DFT results

We ran r2SCAN+rVV10 on the etch step *HfCl + HCl(g) → *HfCl-Cl + H (on 1 O), where Cl is shared with Hf (HCl splitting its H-Cl bond; once the site has reacted with 1 HCl) on HfO₂(001) (monoclinic phase, bare surface) (1.06 nm² supercell) (remark: the surface is metastable, as it has a lower form) and found that its new Hf–Cl bond length in the product is 2.54 Å.